Simulation summary

Calculations on GaAuMg2Sr in No. 107 with r2SCAN+SOC yield a density of states within about 0.2 eV of the Fermi level of 0.605 states/eV per atom.
With GGA-PBEsol, we obtain for a (11-20)-oriented vanadium sesquioxide surface in No. 148 (9.5 Å slab) a density of states within about 0.2 eV of the Fermi level of 0.522 states/eV per atom and a largest spin moment on one atom of 1.424 μB.
With DFT-LDA, we obtain for the (110) surface of CaMgYZn in P4mm (10.1 Å film) a density of states within about 0.2 eV of the Fermi level of 0.883 states/eV per atom.
Calculations on a (001)-oriented delta-Ni3Nb surface (4.5 Å slab) with GGA-PBEsol yield a density of states within about 0.2 eV of the Fermi level of 0.932 states/eV per atom.
With r2SCAN meta-GGA, we obtain for CuNiZr4 in No. 97 a density of states within about 0.2 eV of the Fermi level of 1.007 states/eV per atom.
With LDA (VWN), we obtain for PtCoSe4 in No. 10 a density of states within about 0.2 eV of the Fermi level of 0.352 states/eV per atom.
Calculations on a (010)-oriented NbSi2C3 surface in No. 44 (9.7 Å slab) with r2SCAN meta-GGA yield a density of states within about 0.2 eV of the Fermi level of 0.252 states/eV per atom.
Calculations on a slab model of the (110) surface of AlCa2Sr (film thickness ~8 Å, plane indexed on the ordered lattice, La replacing the outermost Ca atoms) with AM05 yield a density of states within about 0.2 eV of the Fermi level of 1.215 states/eV per atom.
With GGA-PBEsol, we obtain for the (100) surface of BaLaNiRuO6 in I-4 (5.5 Å film) a density of states within about 0.2 eV of the Fermi level of 0.313 states/eV per atom, a spin polarisation near the Fermi level of 49.24 % and a largest spin moment on one atom of 1.065 μB.
With DFT-LDA, we obtain for a (010)-oriented NiSc2As surface in No. 38 (9.1 Å slab) a density of states within about 0.2 eV of the Fermi level of 1.015 states/eV per atom.
Calculations on a (11-20)-oriented RuTi4 surface in No. 166 (4.4 Å slab) with TM yield a density of states within about 0.2 eV of the Fermi level of 1.674 states/eV per atom.
With r2SCAN+D3(BJ), we obtain for a (11-20)-oriented GaV4GeC2 surface in No. 187 (4.4 Å slab) a density of states within about 0.2 eV of the Fermi level of 0.362 states/eV per atom.